1. Mn_2/F-TiN(111) (full F layer on the next N sites), lowest flat-lying form: r2SCAN+rVV10 (remark: an idealized termination) d_min(Mn-Mn) in the cluster 2.86 Å, d_min(F_surf) 2.17 Å, cluster net charge from Bader analysis 0.97 e, Σm_Hirshfeld over the cluster atoms (spin only) 10.7 μB, cluster–substrate binding energy excluding the relaxation of the detached cluster (positive = bound) 1.15 eV
2. a 6-atom Mn cluster on Rh(111), lowest flat-lying form: PBEsol d_min(Mn-Mn) in the cluster 2.59 Å, d_min(Rh_surf) 2.44 Å, cluster net charge from Bader analysis 2.42 e, Σm_Hirshfeld over the cluster atoms (spin only) 0.1 μB, cluster–substrate binding energy excluding the relaxation of the detached cluster (positive = bound) 17.31 eV